DFT results

r²SCAN run on GeSi3O8 in P3221 finished: maximum phonon frequency = 1202 cm^-1, maximum ωLO(Γ) = 1202 cm^-1, mean vibrational frequency = 532 cm^-1, Debye temperature from the first moment of the phonon density of states = 1021 K, widest phononic band gap = 159 cm^-1, E_ZPE = 98.9 meV/atom